First-principles data

r2SCAN gives a self-trapped hole in BiB2O4F [P32] an E_trap of 0.90 eV, a height of the level above the top of the valence band of 2.33 eV and a structural distortion energy ΔE_dist of 1.43 eV.
r2SCAN gives a self-trapped hole in OsTe2 [Pnnm] (remark: no self-trapped carrier was found) an E_trap of 0.00 eV.
r2SCAN+rVV10 predicts that hole self-trapping in C14H8Cu2N6O [C2/c] (remark: no self-trapped carrier was found) has an E_trap of 0.00 eV.
r2SCAN gives hole self-trapping in AlGaZnO4 [Imma] an E_trap of 0.31 eV, a height of the level above the top of the valence band of 1.28 eV, a structural distortion energy ΔE_dist of 0.97 eV and an activation energy for hopping of 0.08 eV.